Calculated properties

Q: What does the Bethe-Salpeter equation for an X-ray absorption spectrum (on r2SCAN's bands) give for Sn4Se3S in #6?
A: The cross-section at the first peak of the S K edge by the Bethe-Salpeter equation is 0.32 Mb.

Q: What does the Bethe-Salpeter equation for an X-ray absorption spectrum (on r2SCAN's bands) give for CdGaSbS in R3m?
A: The cross-section at the first peak of the S K edge by the Bethe-Salpeter equation is 0.28 Mb.

Q: What does the Bethe-Salpeter equation for an X-ray absorption spectrum (on r2SCAN's bands) give for Bi2Sn2S5 in P-3m1 (remark: at one of S's 3 sites)?
A: The cross-section at the first peak of the S K edge by the Bethe-Salpeter equation is 0.46 Mb.

Task: estimate the the Bethe-Salpeter equation for an X-ray absorption spectrum (on r2SCAN's bands) result for thallium bismuth sulfide (TlBiS2) in #166.
Answer: cross-section at the first peak of the S K edge by the Bethe-Salpeter equation 0.33 Mb

Task: estimate the the Bethe-Salpeter equation for an X-ray absorption spectrum (on r2SCAN's bands) result for Bi3AsS3 in #11 (remark: at one of S's 3 sites).
Answer: cross-section at the first peak of the S K edge by the Bethe-Salpeter equation 0.36 Mb

Q: What does the Bethe-Salpeter equation for an X-ray absorption spectrum (on r2SCAN's bands) give for Ba2Cu3VS6 in #15?
A: The cross-section at the first peak of the S K edge by the Bethe-Salpeter equation is 0.27 Mb.

Task: estimate the the Bethe-Salpeter equation for an X-ray absorption spectrum (on r2SCAN's bands) result for Ga2TeS2 in Cc (remark: at one of S's 2 sites).
Answer: cross-section at the first peak of the S K edge by the Bethe-Salpeter equation 0.35 Mb

Task: estimate the the Bethe-Salpeter equation for an X-ray absorption spectrum (on r2SCAN's bands) result for CaLaGa3S7 in P21 (remark: at one of S's 7 sites).
Answer: cross-section at the first peak of the S K edge by the Bethe-Salpeter equation 0.24 Mb

Q: What does the Bethe-Salpeter equation for an X-ray absorption spectrum (on r2SCAN's bands) give for α-cadmium sulfate?
A: The cross-section at the first peak of the S K edge by the Bethe-Salpeter equation is 1.01 Mb.

Q: What does the Bethe-Salpeter equation for an X-ray absorption spectrum (on r2SCAN's bands) give for Ag2CdSiTeS3 in #8?
A: The cross-section at the first peak of the S K edge by the Bethe-Salpeter equation is 0.26 Mb.

Q: What does the Bethe-Salpeter equation for an X-ray absorption spectrum (on r2SCAN's bands) give for glaserite tripotassium sodium disulfate?
A: The cross-section at the first peak of the S K edge by the Bethe-Salpeter equation is 1.35 Mb.

Task: estimate the the Bethe-Salpeter equation for an X-ray absorption spectrum (on r2SCAN's bands) result for CdZn3S4 in #121.
Answer: cross-section at the first peak of the S K edge by the Bethe-Salpeter equation 0.31 Mb

Task: estimate the the Bethe-Salpeter equation for an X-ray absorption spectrum (on r2SCAN's bands) result for MgCd4S5 in I-4.
Answer: cross-section at the first peak of the S K edge by the Bethe-Salpeter equation 0.25 Mb

Q: What does the Bethe-Salpeter equation for an X-ray absorption spectrum (on r2SCAN's bands) give for ErAgS2 in #109 (remark: at one of S's 2 sites)?
A: The cross-section at the first peak of the S K edge by the Bethe-Salpeter equation is 0.19 Mb.

Q: What does the Bethe-Salpeter equation for an X-ray absorption spectrum (on r2SCAN's bands) give for Ag2Ga2TeS3 in C2 (remark: at one of S's 2 sites)?
A: The cross-section at the first peak of the S K edge by the Bethe-Salpeter equation is 0.25 Mb.

Task: estimate the the Bethe-Salpeter equation for an X-ray absorption spectrum (on r2SCAN's bands) result for orthorhombic indium monosulfide in #58.
Answer: cross-section at the first peak of the S K edge by the Bethe-Salpeter equation 0.25 Mb

Q: What does the Bethe-Salpeter equation for an X-ray absorption spectrum (on r2SCAN's bands) give for Ag2AlBS4 in #82?
A: The cross-section at the first peak of the S K edge by the Bethe-Salpeter equation is 0.27 Mb.

Q: What does the Bethe-Salpeter equation for an X-ray absorption spectrum (on r2SCAN's bands) give for TlPbCuAs2S5 in P-1 (element: S, site: S2) (remark: at one of S's 5 sites)?
A: The cross-section at the first peak of the S K edge by the Bethe-Salpeter equation is 0.28 Mb.

Q: What does the Bethe-Salpeter equation for an X-ray absorption spectrum (on r2SCAN's bands) give for AgMg2AlS4 in #121?
A: The cross-section at the first peak of the S K edge by the Bethe-Salpeter equation is 0.27 Mb.

Q: What does the Bethe-Salpeter equation for an X-ray absorption spectrum (on r2SCAN's bands) give for K2Cu2ThS4 in C2/m (remark: at one of S's 2 sites)?
A: The cross-section at the first peak of the S K edge by the Bethe-Salpeter equation is 0.17 Mb.

Q: What does the Bethe-Salpeter equation for an X-ray absorption spectrum (on r2SCAN's bands) give for AgHg2GaS4 in I-42m?
A: The cross-section at the first peak of the S K edge by the Bethe-Salpeter equation is 0.25 Mb.

Q: What does the Bethe-Salpeter equation for an X-ray absorption spectrum (on r2SCAN's bands) give for AgAlSeS in I212121?
A: The cross-section at the first peak of the S K edge by the Bethe-Salpeter equation is 0.28 Mb.

Task: estimate the the Bethe-Salpeter equation for an X-ray absorption spectrum (on r2SCAN's bands) result for Tl2SeS in #69.
Answer: cross-section at the first peak of the S K edge by the Bethe-Salpeter equation 0.30 Mb

Q: What does the Bethe-Salpeter equation for an X-ray absorption spectrum (on r2SCAN's bands) give for Sr(SH)I in P63mc?
A: The cross-section at the first peak of the S K edge by the Bethe-Salpeter equation is 0.17 Mb.

Task: estimate the the Bethe-Salpeter equation for an X-ray absorption spectrum (on r2SCAN's bands) result for strontium disulfide (SrS2) in #140.
Answer: cross-section at the first peak of the S K edge by the Bethe-Salpeter equation 0.35 Mb

Task: estimate the the Bethe-Salpeter equation for an X-ray absorption spectrum (on r2SCAN's bands) result for tungsten disulfide (WS2) in #194.
Answer: cross-section at the first peak of the S K edge by the Bethe-Salpeter equation 0.40 Mb

Q: What does the Bethe-Salpeter equation for an X-ray absorption spectrum (on r2SCAN's bands) give for Zn5Al2S8 in I-4m2 (remark: at one of S's 2 sites)?
A: The cross-section at the first peak of the S K edge by the Bethe-Salpeter equation is 0.34 Mb.

Q: What does the Bethe-Salpeter equation for an X-ray absorption spectrum (on r2SCAN's bands) give for thulium(III) sulfide (Tm2S3) in #62 (remark: at one of S's 3 sites)?
A: The cross-section at the first peak of the S K edge by the Bethe-Salpeter equation is 0.20 Mb.

Task: estimate the the Bethe-Salpeter equation for an X-ray absorption spectrum (on r2SCAN's bands) result for Ga5Sb3S3 in #25 (remark: at one of S's 2 sites).
Answer: cross-section at the first peak of the S K edge by the Bethe-Salpeter equation 0.33 Mb

Q: What does the Bethe-Salpeter equation for an X-ray absorption spectrum (on r2SCAN's bands) give for Cu2CdSnSeS3 in #8?
A: The cross-section at the first peak of the S K edge by the Bethe-Salpeter equation is 0.19 Mb.

Task: estimate the the Bethe-Salpeter equation for an X-ray absorption spectrum (on r2SCAN's bands) result for GaPSe2S2 in P222.
Answer: cross-section at the first peak of the S K edge by the Bethe-Salpeter equation 0.31 Mb

Task: estimate the the Bethe-Salpeter equation for an X-ray absorption spectrum (on r2SCAN's bands) result for Au2GaBS4 in I-4.
Answer: cross-section at the first peak of the S K edge by the Bethe-Salpeter equation 0.28 Mb